Computed values

compound	space group	theory	formation energy per atom [eV atom⁻¹]
Hf29TiO32N18	Cm	DFT (r2SCAN)	-3.02